First-principles data

rock-salt PbTe in Fm-3m, neutral Te vacancy, 32-atom cell by DFT-r2SCAN => avg. 1NN radial relaxation around the defect (+ outward, − inward) -0.147 Å, largest atomic shift in the host crystal 0.535 Å
ordered GaAs0.5Sb0.5 in R3m, neutral antisite antimony on the gallium sublattice (Sb_{Ga}) (next to 4 As), 32-atom host supercell by DFT-PBEsol => avg. 1NN radial relaxation around the defect (+ outward, − inward) 0.198 Å, largest atomic shift in the host crystal 0.273 Å
ordered Sc0.8In0.2N in R-3m, neutral nitrogen vacancy (V_{N}) (site 2 of 3), 30-atom host supercell by DFT-r2SCAN => avg. 1NN radial relaxation around the defect (+ outward, − inward) 0.048 Å, largest atomic shift in the host crystal 0.117 Å
B2 RhY, neutral antisite rhodium on the yttrium sublattice (Rh_{Y}), 32-atom host supercell by DFT-r2SCAN => avg. 1NN radial relaxation around the defect (+ outward, − inward) 0.033 Å, largest atomic shift in the host crystal 0.207 Å
ordered In0.375Ga0.625As in Amm2, neutral gallium vacancy (V_{Ga}) (site 1 of 3), 32-atom host supercell by DFT (LDA) => avg. 1NN radial relaxation around the defect (+ outward, − inward) -0.314 Å, largest atomic shift in the host crystal 0.415 Å
WTe2 in Pmn21, neutral Te vacancy (site 3 of 4), 24-atom cell by PBE+D3(BJ) => avg. 1NN radial relaxation around the defect (+ outward, − inward) -0.045 Å, largest atomic shift in the host crystal 0.537 Å
ZrHfGe2O8 in I-4, neutral antisite hafnium on the germanium sublattice (Hf_{Ge}) (site 2 of 2), 24-atom host supercell by DFT-PBE => avg. 1NN radial relaxation around the defect (+ outward, − inward) 0.174 Å, largest atomic shift in the host crystal 0.182 Å
Al2GaInO6 in R3, neutral antisite indium on the aluminum sublattice (In_{Al}) (site 1 of 2), 40-atom host supercell by DFT-PBE => avg. 1NN radial relaxation around the defect (+ outward, − inward) 0.171 Å, largest atomic shift in the host crystal 0.232 Å
PtMnSb in F-43m, neutral manganese vacancy (V_{Mn}), 24-atom host supercell by DFT-PBE => avg. 1NN radial relaxation around the defect (+ outward, − inward) 0.075 Å, largest atomic shift in the host crystal 0.075 Å
NbTaAsP in Imm2, neutral antisite arsenic on the phosphorus sublattice (As_{P}), 36-atom host supercell by DFT-PBEsol => avg. 1NN radial relaxation around the defect (+ outward, − inward) 0.043 Å, largest atomic shift in the host crystal 0.045 Å
ordered TiSi0.5Ge0.5 in Pmmm, neutral germanium vacancy (V_{Ge}), 32-atom host supercell by DFT-PBE => avg. 1NN radial relaxation around the defect (+ outward, − inward) -0.042 Å, largest atomic shift in the host crystal 0.100 Å
SnSi5C6 in Cm, neutral antisite carbon on the silicon sublattice (C_{Si}) (site 5 of 5), 24-atom host supercell by DFT-r2SCAN => avg. 1NN radial relaxation around the defect (+ outward, − inward) -0.177 Å, largest atomic shift in the host crystal 0.210 Å
TaNaN2 in R-3m, neutral nitrogen vacancy (V_{N}), 28-atom host supercell by DFT-r2SCAN => avg. 1NN radial relaxation around the defect (+ outward, − inward) 0.155 Å, largest atomic shift in the host crystal 0.163 Å
Cu6RhIr in P-6m2, neutral antisite rhodium on the copper sublattice (Rh_{Cu}) (site 1 of 2), 24-atom host supercell by DFT-r2SCAN => avg. 1NN radial relaxation around the defect (+ outward, − inward) 0.021 Å, largest atomic shift in the host crystal 0.044 Å
Li2PdO2 in Immm, neutral Pd vacancy, 45-atom cell by DFT-PBE => avg. 1NN radial relaxation around the defect (+ outward, − inward) 0.154 Å, largest atomic shift in the host crystal 0.308 Å
HfTi2CN2 in Imm2, neutral hafnium vacancy (V_{Hf}), 30-atom host supercell by DFT-PBEsol => avg. 1NN radial relaxation around the defect (+ outward, − inward) 0.048 Å, largest atomic shift in the host crystal 0.135 Å
InLi in Pm-3m, neutral antisite indium on the lithium sublattice (In_{Li}), 32-atom host supercell by DFT-r2SCAN => avg. 1NN radial relaxation around the defect (+ outward, − inward) 0.141 Å, largest atomic shift in the host crystal 0.141 Å
HfTaC2 in P4/mmm, neutral C vacancy (next to 4 Hf and 2 Ta), 32-atom cell by DFT-PBEsol => avg. 1NN radial relaxation around the defect (+ outward, − inward) 0.076 Å, largest atomic shift in the host crystal 0.135 Å
Hf4CN2 in I4/mmm, neutral hafnium vacancy (V_{Hf}) (5-fold site), 35-atom host supercell by DFT-r2SCAN => avg. 1NN radial relaxation around the defect (+ outward, − inward) 0.122 Å, largest atomic shift in the host crystal 0.135 Å
In8Se5S3 in Pm, neutral S-on-Se antisite (site 1 of 5), 32-atom cell by PBE+D3(BJ) => avg. 1NN radial relaxation around the defect (+ outward, − inward) -0.029 Å, largest atomic shift in the host crystal 0.036 Å
Hf2TiC2N in I4mm, neutral nitrogen vacancy (V_{N}), 30-atom host supercell by DFT-r2SCAN => avg. 1NN radial relaxation around the defect (+ outward, − inward) 0.075 Å, largest atomic shift in the host crystal 0.089 Å
ordered AlSe0.75S0.25 in P3m1, neutral aluminum vacancy (V_{Al}) (site 2 of 4), 32-atom host supercell by r2SCAN+D3(BJ) => avg. 1NN radial relaxation around the defect (+ outward, − inward) -0.654 Å, largest atomic shift in the host crystal 1.249 Å
Al6PN2As3 in P31m, neutral antisite phosphorus on the nitrogen sublattice (P_{N}), 36-atom host supercell by DFT-r2SCAN => avg. 1NN radial relaxation around the defect (+ outward, − inward) 0.326 Å, largest atomic shift in the host crystal 0.343 Å
BiSc2O4Cl in P4/mmm, neutral chlorine vacancy (V_{Cl}), 32-atom host supercell by DFT-PBEsol => avg. 1NN radial relaxation around the defect (+ outward, − inward) 0.001 Å, largest atomic shift in the host crystal 0.019 Å